First-principles data

C13H11Br2N2Sb (space group Cm) was studied in DFT-r2SCAN (remark: doubtful), where its electron effective mass equals 3.58 electron masses.
SiMnSe4 (space group C2/m) (+1% biaxial strain in the (100) plane) was studied in optB86b-vdW, where its density of states within about 0.2 eV of the Fermi level equals 0.243 states/eV per atom, its spin polarisation near the Fermi level equals -17.98 % and its largest spin moment on one atom equals 2.885 μB.
Sr2Ta3O8 (space group C2/m) was studied in DFT-r2SCAN, where its formation energy equals -2.96 eV per atom.
cadmium dibromide (CdBr2) (space group I-42d) was studied in GAM, where its volume equals 37.8 Å³ per atom.
CoGeO3 (space group R32) (spins ferromagnetic) was studied in DFT-r2SCAN, where its magnetic moment equals 0.60 μB per atom.
Within DFT-PBEsol, a sheet of SnGeTe4 is found to have a theoretical band gap of 0.00 eV.
Within DFT-HSE06, WRu2Ga (space group P4/mmm) is found to have a theoretical band gap of 0.00 eV.
Ca3LaNP2 (space group Immm) was studied in DFT-r2SCAN, where its volume equals 24.0 Å³ per atom.